[r2SCAN ΔSCF on r2SCAN+rVV10 geometries] amorphous Al₂O₃ with a surface OH density of 7.2 nm⁻², surface Al atom (bonded to 4 O; 3.0 Å below the adsorbate-free surface's top heavy atom) beside reacted ZrCp(NMe2)3 (turned into C11H24N3Zr (with H from the slab, on O)), adsorbed at a surface density of 0.45 × 10¹⁴ per cm² (remark: its lab check passed, but had no case like this; one small patch, and a learned potential made the glass; the surface is metastable, as it has a lower form; other products may be lower): Al 2p3/2 binding energy shift relative to the substrate peak = 0.18 eV, initial-state contribution to the Al 2p3/2 core-level shift relative to the substrate peak = 0.07 eV, ΔBE_final(Al 2p3/2) vs. substrate peak = 0.11 eV
[r2SCAN ΔSCF on r2SCAN+rVV10 geometries] clean AlN(10-10) slab, surface Al atom (bonded to 3 N, and to Cl of the adsorbate; level with the adsorbate-free surface's top heavy atom; one of 2 alike) beside reacted Si2Cl6 (split into Cl4Si2 (on Al and N) and 2 × Cl (on Al)), adsorbed at a surface density of 1.08 × 10¹⁴ per cm² (remark: its lab check passed, but had no case like this; other products may be lower): Al 2p3/2 binding energy shift relative to the substrate peak = 1.73 eV, initial-state contribution to the Al 2p3/2 core-level shift relative to the substrate peak = 1.69 eV, ΔBE_final(Al 2p3/2) vs. substrate peak = 0.04 eV